First-principles data

Formula & Space group & Theory & Formation energy per atom [eV per atom] \\
\hline
ErCuO$_{2}$ & P6$_{3}$/mmc, No. 194 & HSE06 & -2.56 \\
Tl$_{2}$Bi & P-3m1, No. 164 & GGA-PBEsol & -0.01 \\
WRe$_{2}$N & P3m1, No. 156 & r²SCAN & -0.17 \\
jacutingaite (HgPt$_{2}$Se$_{3}$) & - & r2SCAN+rVV10 & -0.42 \\